Crystal & Case & Theory & Remark & Average net cation charge from Bader analysis in cation layer 1 from the surface, mean of both surfaces [e] \\
\hline
a free-standing (100) film of 2 cation layers cut from polar orthorhombic (Pca21) HfO2 & polar axis c, with 2 × (O replaced by 2 F) on each face per 25 Å² cell & r2SCAN+rVV10 & not checked against measurements & 2.75 \\